DFT results

Within transition-state theory on r²SCAN+rVV10, the reaction Cl* + Hf(MeCp)2Me(OMe) → Me* + Hf(MeCp)2Cl(OMe) (Hf(MeCp)2Me(OMe) = methoxo(methyl)bis(methylcyclopentadienyl)hafnium) on chlorinated m-HfO2(-111) (2.3 terminal Cl/nm², 6.9 bridging Cl/nm²) (surface cell area 1.31 nm², p = 10 Pa) (remark: this method missed its lab check on sticking probabilities; includes the strain of a crowded layer) is found to have an activation energy of the reaction from the adsorbed state, from the local Arrhenius slope at 250 °C of 1.75 eV, a log10 A (s⁻¹), reaction from the adsorbed state, 250 °C of 10.7, a log10 of the surface reaction rate constant relative to the adsorbed state, k in s⁻¹, T = 250 °C of -6.1, a lg(k_rev/s⁻¹), T = 250 °C of -4.7 and a log10 of the reaction probability per surface collision at 250 °C of -18.6.

The reaction Cu-[C4H11Si]* + HfCl4 → Cu-HfCl3* + [C4H11Si]Cl at a full inhibitor layer of butylsilane (bound by SiH3(nBu) → SiC4H11* + ½ H2; 6.1 per nm²), less one molecule per cell, on clean Cu(111) surface (surface cell area 1.48 nm², p = 10 Pa) was studied in transition-state theory on rev-vdW-DF2//r²SCAN+rVV10 (remark: not checked against measurements; from a constrained structure, not a true saddle; with estimated vibrations), where its log10 of the site-normalized net reaction rate in s⁻¹ at 150 °C, with competing channels neglected equals -24.0, its log10 of the site-normalized net reaction rate in s⁻¹ at 250 °C, with competing channels neglected equals -19.4 and its log10 of the site-normalized net reaction rate in s⁻¹ at 350 °C, with competing channels neglected equals -16.3.

Within transition-state theory on rev-vdW-DF2//r²SCAN+rVV10, the reaction HfCp(OMe)3 → C8H13HfO3* + H* (by C-H scission; HfCp(OMe)3 = (cyclopentadienyl)trimethoxohafnium) on bare C54-phase TiSi2(001) (surface cell area 1.57 nm², p = 10 Pa) (remark: this method missed its lab check on sticking probabilities; other bonds change too; the slab has a lower form) is found to have an activation energy of the reaction from the adsorbed state, from the local Arrhenius slope at 250 °C of 0.79 eV, a log10 of the surface reaction rate constant relative to the adsorbed state, k in s⁻¹, T = 250 °C of 5.6, a lg(k_rev/s⁻¹), T = 250 °C of 7.7 and a log10 of the reaction probability per surface collision at 250 °C of 0.0.

Trihydrido(trimethylamine)aluminium adsorbed on a full inhibitor layer of butanethiol (bound by BuSH → C4H9S* + ½ H2; 5.7 per nm²), less one molecule per cell, on clean Ru(0001) surface (surface cell area 1.57 nm², p = 10 Pa) was studied in transition-state theory on r²SCAN+rVV10 (remark: not checked against measurements; with estimated vibrations), where its log10(θ) at adsorption-desorption equilibrium for the intact molecule, 250 °C, reactions ignored equals -8.5.